First-principles data

Compound	Symmetry	Case	Method	Remark	Result
ZnIn$_{2}$Se$_{3}$	P3m1, trigonal	-	r2SCAN	-	atomic volume 28.4 Å³/atom
LiDy4Al2TaO12	P-1	-	r²SCAN+rVV10	-	shear elastic modulus 96 GPa; Young's modulus 243 GPa
LiYMgWN$_{4}$	P2$_{1}$/c, monoclinic	-	a symmetry test for piezoelectricity	-	maximum piezoelectric energy-harvesting FOM (e$_{31}$,f)²/(ε_0ε_r) 0.0 GPa; hydrostatic piezoelectric charge coefficient 0.0 pC/N; largest shear component of the piezoelectric tensor d$_{ij}$ 0.0 pC/N; maximum thickness-shear electromechanical coupling coefficient k² 0.0 %
Nb$_{2}$VO$_{3}$	P4/mmm, tetragonal	-	r²SCAN+U	-	shear elastic modulus 136 GPa; Young's modulus 342 GPa
Cs2Li2HfO4	Cmce	-	r2SCAN	-	κ$_{lat}$ along the a axis at 300 K from the phonon Boltzmann equation in r2SCAN 0.81 W m⁻¹ K⁻¹; component of the lattice thermal conductivity tensor along b at 300 K (DFT-r2SCAN, BTE) 0.59 W m⁻¹ K⁻¹; c-axis lattice thermal conductivity at 300 K from the Boltzmann transport equation with r2SCAN 0.61 W m⁻¹ K⁻¹; r2SCAN BTE mean free path Λ$_{50}$ at 50% thermal conductivity accumulation at 300 K 1.3 nm; average lattice thermal conductivity κ$_{L}$ at 300 K without isotope scattering (Boltzmann transport equation, r2SCAN) 0.68 W m⁻¹ K⁻¹; fractional four-phonon contribution to the inverse lifetime of heat-carrying phonons at 300 K from Boltzmann transport theory at the r2SCAN level 23.0 %
Po$_{2}$Te	C2/m, monoclinic	-	r2SCAN	-	atomic volume 37.3 Å³/atom
TaO$_{2}$	Pca2$_{1}$, orthorhombic	-	r2SCAN	the magnetic order is undecided	largest atomic magnetic moment 0.33 μB; spontaneous magnetization 0.00 T; abs(P(E$_{F}$)) 0.00 %
K$_{3}$CuSn$_{4}$(110) surface	Pmmn, orthorhombic	-	r2SCAN	may be polar	surface energy γ 0.26 J/m²
Pt$_{2}$Si(100) surface	Fm-3m, cubic	-	r2SCAN	-	surface energy γ 1.47 J/m²
Ga$_{2}$Al$_{4}$Sb$_{3}$As$_{3}$	C2, monoclinic	-	r²SCAN+rVV10	-	density 4.53 g/cc; formation energy with respect to competing phases 36 meV per atom; cohesive energy of the solid 3.59 eV per atom
HfMo$_{2}$N$_{4}$	Pnnm, orthorhombic	-	r2SCAN	-	total magnetic moment per atom 0.00 μB/atom
CaZn$_{2}$Al$_{2}$Ge$_{2}$	P-3m1, trigonal	-	r2SCAN	-	bulk modulus K 64 GPa
B$_{21}$O$_{24}$N$_{5}$	P312, trigonal	-	r²SCAN, quasi-harmonic to first order	-	r2SCAN-calculated average linear thermal expansivity at T = 300 K -4.8 10⁻⁶/K; linear thermal expansivity α averaged from 300 K to 1000 K using the r2SCAN meta-GGA -3.5 10⁻⁶/K; Grüneisen γ (300 K, r²SCAN) -0.32; isochoric temperature derivative of pressure at 300 K from r2SCAN -0.24 MPa/K
ordered Mg$_{0.25}$Zn$_{0.75}$O	R3m, rhombohedral	-	r2SCAN	-	density 5.00 g/cc; formation energy with respect to competing phases 40 meV per atom; cohesive energy of the solid 4.12 eV per atom
Li2Sr2Ca2Ge2Te4Se3	R-3m	-	r²SCAN+rVV10	-	bulk modulus K 34 GPa
Cs2NaSn3Sb3	P3m1	temperature: 300	Boltzmann equation in r²SCAN+rVV10	-	average lattice thermal conductivity at 300 K from the Boltzmann transport equation with r2SCAN 1.07 W m⁻¹ K⁻¹; lattice thermal conductivity along the least conductive direction at 300 K (BTE, r2SCAN) 0.63 W m⁻¹ K⁻¹; ratio of maximum to minimum directional lattice thermal conductivity at 300 K from the Boltzmann transport equation with the r2SCAN functional 2.06; average phonon linewidth-to-frequency ratio at 300 K from the Boltzmann transport equation with r2SCAN 2.76 %; off-diagonal share of the lattice thermal conductivity at 300 K from r2SCAN Boltzmann transport 7.53 %
CaSc$_{3}$O$_{2}$N$_{2}$	Cmmm, orthorhombic	-	r2SCAN	-	reflectivity difference ΔR between polarisations at λ = 633 nm 10 points; mean interband contribution to Im ε between 800 and 2500 nm 1.5; volume-normalized absorption cross-section of a small spherical particle in water, averaged over λ = 700–1350 nm 41.0 μm² per μm³; volume-normalized absorption cross-section of a small spherical particle in water, averaged over λ = 400–700 nm 4.3 μm² per μm³
MgGa2SiAs4	P2221	-	r2SCAN	the doped crystal may be unstable	e-ph coupling parameter for 0.1 excess electrons per atom using the r²SCAN functional 0.72; logarithmic moment ω$_{log}$ of the r2SCAN Eliashberg spectral function at a doping level of 0.1 e⁻/atom 11.7 meV; superconducting critical temperature T$_{c}$ at an electron doping of 0.1 per atom (anisotropic theory, r2SCAN) 4.6 K; SC transition temperature (r2SCAN, electron-doped, 0.1 e⁻/atom) 4.5 K
Cs3KNa2Y2(O2)F10	Immm	-	HSE06	-	computed E$_{g}$ (direct) 5.39 eV
Ni$_{2}$GeO$_{4}$	Pnma, orthorhombic	temperature: 300	Boltzmann equation in PET-OMat, on a structure that the potential relaxed and DFT didn't	without scattering by spins	MLIP-based phonon thermal conductivity in the b direction at 300 K from Boltzmann transport theory 6.96 W m⁻¹ K⁻¹; lattice contribution to the c-axis thermal conductivity at 300 K from Boltzmann transport theory with a machine learning potential (MLP) 9.08 W m⁻¹ K⁻¹
LaLuTi2O5S2	I4mm	-	HSE06	-	computed bandgap 1.85 eV
Sr$_{4}$Zn$_{4}$Sn$_{18}$Ge	I-43m, cubic	-	r2SCAN	-	enthalpy of formation -0.23 eV per atom
Ba$_{4}$Ga$_{6}$O$_{12}$Te	I-43m, cubic	-	r2SCAN	-	density 4.48 g/cc; formation energy with respect to competing phases 27 meV per atom; cohesive energy of the solid 5.07 eV per atom
Os$_{2}$B	P6$_{3}$/mmc, hexagonal	spin-orbit: if heavy	the Boltzmann equation for a metal (r²SCAN, scaled by Ziman's formula, with PBEsol's spin-orbit correction)	-	electrical resistivity due to phonon scattering at 77 K in the Ziman approximation, using r2SCAN with any correction for spin-orbit interaction 1.14 μΩ cm